Sb2S3 [P-1], Al-on-Sb substitution, site 2i at 0.42 0.7 0.66, in the growth that favours it most by r2SCAN+rVV10 with HSE06 band edges (remark: further charges may be stable) → formation energy E_f of the defect with charge 0 for a Fermi level at the top of the valence band 1.73 eV, formation energy E_f of the defect with charge -1 for a Fermi level at the top of the valence band 3.22 eV, formation energy E_f of the defect with charge -2 for a Fermi level at the top of the valence band 5.45 eV